First-principles data

Formula, Space group, Functional, Result
Ca4BiSeSI, I-4m2, DFT-r2SCAN, volume per atom 29.6 Å^3/atom
Ti2Ru2NiCuAl2, P-4m2, SevenNet-l3i5 (machine-learned potential), heat of formation -0.63 eV/atom